Computed values

- w-ZnO:Ca with Ca at 25% of cation sites, Zn36Ca12O48 SQS (one configuration), (0001) film strained biaxially by +3%, homogeneous +P to -P or reverse switching through the layered hexagonal structure: DFT (LDA) (remark: the same calculation in r2SCAN+rVV10 missed its lab check; real films switch at far lower fields) E_c,int from the path's maximum slope, forward direction 12.0 MV/cm, intrinsic E_c from the steepest slope of the path (backward) 11.6 MV/cm
- wurtzite AlN in P63mc, O on N's site next to Zn on Al's site, charge 0, atom: Al with 1 O at 1.87 Å and 3 N at 1.87 to 1.88 Å, 1.9 Å from the defect: r2SCAN ΔSCF (remark: such values missed their lab check, which had only other elements) Al 2p core-level shift (CLS) referenced to the ideal bulk crystal 0.61 eV, initial-state Al 2p binding-energy shift with respect to the pristine crystal 0.53 eV, final-state term of the Al 2p CLS (referenced to the defect-free bulk) 0.08 eV
- Cu (copper) in Fm-3m, Mn-Ti complex formed by replacing two Cu atoms with one Mn and one Ti, cell with 108 lattice sites, actual separation 4.40 Å, nominal site separation 4.37 Å, 2 mutual host neighbours: RPBE on rescaled r2SCAN geometries (remark: the same calculation in r2SCAN missed its lab check on indium's pairs in Cu and Ag) binding energy (positive for attraction) 0.041 eV
- gaseous AlMe(OEt), name: ethoxo(methyl)aluminium: binary-encounter-Bethe (BEB) theory on G0W0 levels//ωB97X-D3(BJ) (remark: not checked against measurements) total EI cross section (50 eV) 13.8 Å², total EI cross section (70 eV) 14.4 Å², total EI cross section (100 eV) 13.8 Å², total EI cross section (200 eV) 10.8 Å², total EI cross section (500 eV) 6.28 Å², total EI cross section (1000 eV) 3.79 Å²
- α-Al2O3 in R-3c, Cl on O's site next to Mg on Al's site, charge +1, spin 1/2, about C1 symmetry, nucleus: Cl with 3 Al at 2.13 to 2.26 Å and 1 Mg at 2.32 Å, part of the defect, 2.75 Å from the atom with the most spin: hybrid DFT (HSE06) (remark: this charge is never the stable one; the isotropic part lacks core polarization; in a test radical the isotropic part was over 25% off the all-electron value) isotropic hyperfine parameter A_iso of chlorine-35 -0.12 MHz, b(³⁵Cl) (with A∥ = a + 2b) 1.74 MHz
- NiAl in Pm-3m, Ru-O pair (Ru on Ni's site and O off-centre on a vacant Ni site), CsCl type structure, 108-site supercell, 3.25 Å apart, on lattice sites 2.86 Å apart, sharing 2 host neighbours, O beside 4 Al and 1 Ni: DFT (r2SCAN) shortest O-Al interatomic distance 1.94 Å, off-center displacement of O 1.21 Å
- unpassivated W(110) surface, reaction Cu(acac)2 → Cu(acac)* + acac* (dissociative adsorption), slab model with a 1.13 nm² lateral cell: r2SCAN+rVV10 (remark: other bonds change too) change in zero-point energy from the separated reactants to the product -0.12 eV
- uncoated rutile-phase TiO2(110), ordered monolayer of the amine C4H11N (R-NH2 → RNH2*, R = butyl), molecules packed at 5.23 per nm², 2 to a cell: optB88-vdW on rev-vdW-DF2 geometries (remark: this kind of calculation missed its lab check; sensitive to the slab's thickness; such changes were mostly too negative; not every molecule is bonded to the surface) ΔΦ (vacuum level shift, no band bending) -1.82 eV
- α-quartz silicon dioxide, Si-site Zr complexed with Si-site Ga, total spin moment of 2 μB in the +1 charge state and 1 μB in the 0 charge state, with a metastable structure in the +1 charge state: hybrid DFT (HSE06) (remark: the same atoms are lower as another defect; such values missed their lab check) effective vibrational energy ħΩ of the charge +1 state along the +1/0 configuration coordinate 29 meV, Franck–Condon energy E_FC in final charge state 0, from the ground-state geometry of initial charge state +1 1.25 eV, mean number of phonons emitted (Huang–Rhys factor) on relaxing in charge state 0 from the charge +1 geometry 27, effective vibrational energy ħΩ of the charge 0 state along the +1/0 configuration coordinate 37 meV, PL FWHM (0 K, electron capture, initial charge +1) 0.60 eV
- amorphous In-Ga-Zn oxide (In:Ga:Zn = 3:1:1), Zn atom (bonded to 4 O at 1.89 to 2.03 Å), defect-free, quenched sample 6: r2SCAN with semicore states (remark: such values missed their lab check; a learned potential made the glass) ⁶⁷Zn C_Q 28.5 MHz
- Ti in P63/mmc, Ni migration by the vacancy mechanism, on Ti's site, paired with a vacancy of Ti: RPBE on r2SCAN geometries (remark: the same calculation in r2SCAN missed its lab check on differences between solutes; a lower path may be missing) activation energy of diffusion with equilibrium vacancies 2.71 eV, activation energy for diffusion with a frozen-in vacancy concentration 0.63 eV
- zinc blende gallium(III) phosphide, P-site Te complexed with Ga-site Si, charge +1, spin 1/2, about C3v symmetry, nucleus: P with 4 Ga at 2.36 to 2.37 Å, 5.88 Å from the atom with the most spin, mean of 6 alike: r2SCAN on HSE06 geometries (remark: this charge is never the stable one; rough, as it's sensitive to the k-mesh; the isotropic part lacks core polarization) ³¹P Fermi contact hyperfine constant 18.2 MHz, dipolar ³¹P hyperfine coupling T (A∥ = A_iso + 2T) 1.07 MHz
- AlSb (aluminum antimonide) in F-43m, knocked-on antimony atom, PKA bonded to 4 Al, 144-atom supercell, T = 0 K, recoil about 3° off [111] and 68° from the direction to a bonded neighbor, impact parameter 2.3 Å with the Al atom 4.6 Å ahead, single trajectory at a PKA energy of 13.1 eV: r2SCAN molecular dynamics displacement of the primary knock-on atom from its lattice site at 7.68 fs 0.35 Å, displacement of the primary knock-on atom from its lattice site at 10.18 fs 0.46 Å, displacement of the primary knock-on atom from its lattice site at 15.28 fs 0.68 Å, displacement of the primary knock-on atom from its lattice site at 23.14 fs 1.02 Å, displacement of the primary knock-on atom from its lattice site at 34.1 fs 1.47 Å, displacement of the primary knock-on atom from its lattice site at 52.11 fs 2.13 Å
- In-Ga-Zn oxide (amorphous, 5:1:6 metal atomic ratio), In atom (bonded to 6 O; 3.77 Å from the defect) at an O vacancy (charge 0; the missing O was bonded to 1 In and 3 Zn; nearest metals In at 1.8 Å, Zn at 1.9 Å, Zn at 2.1 Å, Zn at 2.7 Å and Zn at 3.7 Å): DFT (r2SCAN) (remark: not checked against measurements; a learned potential made the glass; with the core hole its sign may differ) In 1s binding energy shift without final-state effects, relative to the In average in the defect-free film -0.05 eV, change in the atom's initial-state In 1s binding energy on introducing the defect -0.21 eV
- unmodified aluminum (111), ordered monolayer of the sulfonic acid C4H10O3S (R-SO3H → RSO3* + ½ H2, R = butyl), molecules packed at 4.15 per nm², 2 to a cell: r2SCAN+rVV10 on rev-vdW-DF2 geometries (remark: this kind of calculation missed its lab check; such changes were mostly too negative; a thicker slab binds a little more weakly) WF shift vs. uncoated substrate -1.00 eV
- zinc blende indium(III) arsenide in F-43m, In-site Co, within the relaxation time approximation at 300 K, 1 × 10^20 defects per cm^3, each with charge -1 and 3 unpaired electrons, no scattering by free carriers: PBEsol (partly with r2SCAN force constants) + T-matrix and Boltzmann transport (remark: the same calculation in r2SCAN missed its lab check on dopants that give free carriers; the defect's scattering is probably a little low; leaves out scattering by the defect's spin or reorientation; the host's gap nearly or wholly closes in this functional) phonon frequency at 50% thermal conductivity accumulation 0.93 THz, phonon mean free path at 50% cumulative thermal conductivity 350 nm
- decomposition of surface-bound N2H4 to surface-bound NH2NH and H on Mo(321) with 6.3 coadsorbed I atoms per nm², slab area 1.11 × 10⁻¹⁴ cm² per cell: harmonic transition-state theory on r2SCAN+rVV10//rev-vdW-DF2 (remark: the same calculation in rev-vdW-DF2 missed its lab check on clean surfaces' barriers; the barrier may be too high, as the path starts above the reactants' lowest state; any barrier to entering the layer is left out) log10 of the reactive uptake coefficient at 300 °C, excluding site blocking by the layer 0.0
- N vacancy with added H near the interface of SiO2 on the polar faces of GaN, distance from interface 1 1.3 Å, within GaN, (0001) Ga-face in contact with SiO2: HISS (remark: one site in one model; the defect moves or rebonds away from this site; includes a wider rearrangement of the stack; its depth differs with its charge; not checked against measurements) H binding energy at fixed charge state q = +1 (free-atom reference, positive = bound) 1.95 eV, H binding energy at fixed charge state q = 0 (free-atom reference, positive = bound) 3.39 eV, E_bind(H) (isolated-atom reference, exothermic positive, E_F = E_CBM of GaN) 2.89 eV
- GaAlAs2 (P-4m2) doped with beryllium to 6.8×10²⁰ cm⁻³ (6.25% of the aluminum sites), ordered alloy, periodically repeated neutral dopants, lattice constants fixed at the undoped r2SCAN values, no SOC: HSE06 on r2SCAN geometries (remark: this method missed its lab check) Moss–Burstein shift from rigid-band doping of the pure host to the same hole concentration 0.254 eV, rigid-band optical mass of the undoped host at the same hole density 0.470 mₑ, unscreened intraband plasma energy ħω_p of the dopant-free host with the Fermi level rigidly shifted to the same hole density 1.42 eV
- HfZrO4 (HZO) in Pc, Zr-site Y complexed with Hf-site La, polar orthorhombic phase, Hf and Zr in alternate (001) planes, charge -1, spin 1/2, about C1 symmetry, nucleus: Hf with 7 O at 2.07 to 2.20 Å, 2.13 Å from the atom with the most spin: r2SCAN on HSE06 geometries (remark: this charge is never the stable one; the defect's images may have set the spin's place; the isotropic part lacks core polarization) isotropic hyperfine coupling constant of ¹⁷⁷Hf -16.0 MHz, dipolar ¹⁷⁷Hf hyperfine coupling constant T (A∥ = a_iso + 2T) -0.45 MHz
- gaseous SbH2(NiPr2), name: (diisopropylamido)dihydridoantimony: B2GP-PLYP-D3(BJ)//ωB97X-D3(BJ) (remark: not checked against measurements) vertical ionization energy 7.70 eV
- diffusion of P along the (20-21)[1-210] symmetric tilt GB in hcp Ru: DFT-PBEsol (remark: the same calculation in r2SCAN missed its lab check) P–V pair migration energy along [1-210] (Ru sites) 1.37 eV, P–V pair migration energy along [10-1-4] (Ru sites) 3.03 eV, E_m(P_i) along [1-210], interstitial or interstitialcy 1.26 eV, E_m(P_i) along [10-1-4], interstitial or interstitialcy 3.83 eV
- zero-bias junction of w-Zn0.67Mg0.33O(0001) with Ir-terminated IrAl(001) on both sides, 8 cation planes thick, ordered alloy with zigzag chains of the rarer cation, CsCl-type IrAl strained to fit the film, abrupt single-domain model, at the interface that the polarization points away from: r2SCAN+rVV10 (remark: not checked against measurements; the electrode is strained by up to 6.2%) interlayer spacing between the last cation layer of the film and the first electrode layer 2.60 Å, corrugation of the electrode plane nearest the film 0.12 Å, σ_Bader (electrode half next to the interface) 2.64 e/nm², average Bader charge per O atom in the film's outermost O layer -1.27 e, greatest out-of-plane protrusion of the film's O atoms past its interfacial cation layer 0.75 Å
- amorphous In-Ga oxide (In:Ga = 1:5), Ga atom (bonded to 4 O; 2.67 Å from the defect) at interstitial H (charge -1; as a hydroxyl; nearest metals Ga at 2.4 Å, Ga at 2.6 Å, Ga at 2.7 Å, Ga at 2.7 Å and Ga at 2.8 Å): DFT (r2SCAN) (remark: such values missed their lab check; a learned potential made the glass; metals trap two of the electrons, and in HSE06 such forms are almost never as stable as charge +1) quadrupole interaction constant C_Q of the ⁷¹Ga nucleus -20.8 MHz, quadrupolar asymmetry parameter η_Q 0.65
- GaSb (gallium antimonide) in F-43m, substitutional S on the Sb site at the Sb-core 30° Shockley partial, Burgers vector 1/6⟨112⟩, line along ⟨110⟩, glide plane (111), core structure: glide set, with its core atoms paired along the line, one defect per 17.3 Å of line: HSE06 on r2SCAN geometries (remark: the same calculation in r2SCAN missed its lab check in Si; includes the potential of a charged line, which depends on the cell; an electronic state is unsure) segregation energy from the bulk (charge state +1) to the dislocation core (charge state -1), Fermi level at mid-gap, sign chosen so that positive means attraction 0.76 eV
- amorphous In-Ga oxide (In:Ga = 3:1), O atom (of a hydroxyl; neighbours In at 2.14 Å (which has 6 O), In at 2.16 Å (5 O); H at 0.991 Å; 0.99 Å from the defect) at interstitial H (charge -1; as a hydroxyl; nearest metals Ga at 2.4 Å, In at 2.4 Å, In at 2.5 Å, In at 2.7 Å and In at 3.5 Å): r2SCAN ΔSCF (remark: a learned potential made the glass; metals trap two of the electrons, and in HSE06 such forms are almost never as stable as charge +1; includes a lasting rearrangement of the glass; without the cell's charged background, about 0.2 eV higher per unit of positive charge) O 1s core-level shift (CLS) from the mean O binding energy in the pristine film 1.09 eV
- Ca-substituted m-phase Hf0.5Zr0.5O2 (P21/c) with a Ca cation fraction of 6.25% and a compensating O-vacancy fraction of 3.12%, on a (111) polar-phase template at +2% epitaxial strain, in its own energetically favored orientation, one Hf15Zr15Ca2O62 quasirandom configuration: DFT-PBEsol (remark: not checked against measurements) ΔE relative to the polar Pca2_1 film -10.0 meV per formula unit
- breaking of the Si-N bond by H2PO4⁻(aq) in SiN_x modeled as the cluster Si(NH2)(OH)2-NHSiH3, with 3 extra explicit water molecules and 1 M etchant, via an associative route: PBE0-D3(BJ)/SMD//B3LYP-D4 (remark: this method missed its lab check; probably overstates the barrier, as another protonated group would leave first; ωB97M-V's Si-N barriers are far below those from measured etch rates) ΔG‡(25 °C, largest rise from reactants or any earlier minimum) 35.9 kJ mol⁻¹, log₁₀(k_TST/s⁻¹) per bond (25 °C, [etchant] = 1 M) 6.5
- wurtzite gallium(III) nitride, Li interstitial defect complexed with Ga-site Fe, charge +1, spin 5/2, about Cs symmetry, nucleus: Ga with 4 N at 1.94 to 1.95 Å, 3.2 Å from the atom with the most spin, mean of 2 alike: PBEsol on HSE06 geometries C_Q(⁶⁹Ga) -2.80 MHz, Voronoi spin population of the atom 0.014 electrons
- m-phase Hf0.75Zr0.25O2 (P21/c) with a silicon content of 6.25% of all cations, zero external stress, random alloy modelled by one Hf23Zr7Si2O64 SQS: r2SCAN+rVV10 average effective coordination number of O 3.1, mean O bond length 2.074 Å
- P at a subsurface interstitial site of Si-terminated PtSi(011), b < a < c setting, P coverage 1.3 nm⁻², lowest-energy site 2.37–4.73 Å deep: RPBE on rescaled rev-vdW-DF2 geometries (remark: the same calculation in rev-vdW-DF2 missed its lab check on pure metals; metastable, as a structure with a displaced host atom lies lower) P absorption energy E_abs referenced to gas-phase PH3 − 3/2 H2 (negative values are exothermic) 3.17 eV, relative energy vs. surface P 3.15 eV
- hydroxylated (-111) face of monoclinic-phase ZrO2 with bridge-bonded OH at an areal density of 4.5 nm⁻², band of the bend of OH bonded to Hf and two Zr (the higher in wavenumber of 2 such; one mode per cell) at the reacting site after the step O-HfCl3* + H2O → O-HfCl2(OH)* + HCl (earlier: HfCl4 binds at O-H and loses Cl as HCl), computational cell 1.3 nm² in area: DFT-PBEsol (remark: such values missed their lab check in r2SCAN+rVV10; the product may have lower forms) harmonic frequency ω 833 cm^-1